Si(100)-(2×1):H with one H on each dimer atom, etch step (*Si)2(*SiH)SiH + HF(g) + NH3(g) → (*Si)2(*SiH)SiF + H2(g) + NH3(g) (HF replacing H, with NH3 as the proton's relay), surface unit cell of 1.18 nm² by ωB97M-V//r²SCAN+rVV10 with a CCSD(T) cluster correction (remark: r2SCAN+rVV10 missed its lab check on barriers; a barrierless path may exist; a higher saddle may lie on the way; the saddle covers only a later part of the step; the saddle covers only part of the step) => reverse barrier (from the adsorbed products) 1.38 eV
α-quartz SiO₂(0001) with 9.7 Q2 silanols (OH groups) per nm², etch step (*O)2SiF2 + HF(g) + H2O(g) → (*O)SiF3 + *OH + H2O(g) (HF breaking the Si-O back bond, with H2O as the proton's relay), surface unit cell of 1.44 nm² by r²SCAN+rVV10 (remark: this method missed its lab check on barriers; a higher saddle may lie on the way; a lower path may exist; the saddle covers only a later part of the step; the saddle covers only part of the step) => reverse barrier (from the adsorbed products) 0.53 eV